Computed values

| compound | symmetry | case | theory | result |
|---|---|---|---|---|
| Al2InAs2Sb | #8 | - | r2SCAN meta-GGA | v_L (polycrystal) 4.888 km s⁻¹; polycrystalline shear wave velocity 2.769 km s⁻¹; Debye temperature (elastic) 306.9 K |
| Mg3S2Se | R3m | - | r2SCAN+SOC | effective mass of electrons 0.26 m_0 |
| Zn4NbTi | #216 | - | vdW-DF | DOS near E_F (about ±0.2 eV) 1.153 states/eV per atom |
| TiW6Al | P4/mmm | - | DFT (PBEsol) | DOS near E_F (about ±0.2 eV) 0.777 states/eV per atom |
| COS | R3m | +2% biaxial strain in the (10-10) plane | HSE06+D3 | calculated band gap 6.22 eV |
| Cu2BaO2 | #141 | +2% (001) biaxial strain | optB86b-vdW | calculated E_g (direct) 1.274 eV |
| MoZrHf2O8 | #111 | - | r2SCAN meta-GGA | net spin moment 0.17 μB per atom |
| Sr4ZnCdSn4O2S12 | P-4 | - | r2SCAN meta-GGA | stiffness matrix element C33 79.79 GPa; stiffness matrix element C44 16.67 GPa; VRH Poisson's ratio 0.300; v_L (polycrystal) 4.262 km s⁻¹; polycrystalline shear wave velocity 2.277 km s⁻¹; Debye temperature (elastic) 257.1 K |